First-principles data

Calculations on La₂SSe₂ (space group Cmcm) with PBEsol yield an E_onset (α = 10 μm⁻¹) of 2.479 eV, a reflectance (589 nm) of 30.27 %, an index of refraction n for 589 nm light of 3.408, an imaginary part of the refractive index at 589 nm of 0.349, an index of refraction n for 193 nm light of 1.802 and an imaginary part of the refractive index at 193 nm of 2.071.

Calculations on SSe₂Te₂Zn₅ (space group I-4m2) with r2SCAN yield a conduction-band effective mass of 0.13 m_0.

Calculations on a neutral vacant B site in B₂CoIrSc (space group I-4m2) (25-site supercell, all Δμ = 0 relative to the elemental phases) with r2SCAN yield a ΔEf of 2.55 eV.

With HSE06, we obtain for iron trigallide (FeGa₃) (space group P4₂/mnm) a calculated largest eigenvalue gap in the neighborhood of the Fermi level of 0.977 eV and a calculated HOMO-LUMO energy gap ΔEHL of 0.977 eV.

With r2SCAN, we obtain for BaClSbSr (space group R3m) a V/N of 37.6 Å³ per atom.

With PET-OMat-S (machine-learned potential), we obtain for neutral antisite vanadium on the Mn sublattice in MnSi₂V₅ (space group P-4m2) (32-site supercell, all Δμ = 0 relative to the elemental phases) a ΔEf of 0.23 eV.

With PBEsol+U, we obtain for Ge substituting for I (site 2 of 2) in a sheet of LiInI4O12 (1 in 8) (remark: doubtful) an EA of 6.29 eV.

Calculations on neutral antisite Au on the Sn sublattice in Au₃In₄Sn₂ (space group P-3m1) (cell size N_atoms = 36) with HSEsol yield an average DOS within approximately ±0.4 eV of the Fermi level of 0.322 states/eV per atom.

Calculations on Ta3Nb4N7 (space group I4/mmm) with PET-OMAD-S (machine-learned potential) yield a ΔHf of -1.19 eV/atom.

Calculations on a neutral Ar interstitial in Sr2Rh5Zn5 (space group Pmmm) (24-atom cell) with HSE12 yield an average DOS within approximately ±0.4 eV of the Fermi level of 0.301 states/eV per atom.

With r2SCAN+D3(BJ), we obtain for a neutral vacant Hf site (site 2 of 4) in Hf₄SSe₅Te₂ (space group P3m1) (cell size N_atoms = 36) an average DOS within approximately ±0.4 eV of the Fermi level of 0.115 states/eV per atom.

Calculations on a substitutional C impurity at the N site (site 2 of 3) in In₄N₃P (space group Pm) (1 out of 12) with LDA (remark: doubtful: it includes the strain energy of another functional's geometry) yield a substitutional energy of 3.07 eV.

Calculations on a freestanding sheet of CoITe (space group C2/m) (2L) with HSEsol yield an EA of 4.09 eV.

Calculations on a NiPdSb(110) slab (space group F-43m) (8.3 Å thick) with WC (remark: doubtful: it includes the strain energy of another functional's geometry) yield a surface energy of 1.34 J m-2.

With revTPSS, we obtain for a freestanding sheet of Br₃In₂P₃Si₂ (remark: doubtful) an EA of 4.04 eV.

Calculations on Ga3AlPAs3 (space group Pmm2) with PET-OMat-S (machine-learned potential) yield a V/N of 23.0 Å³ per atom.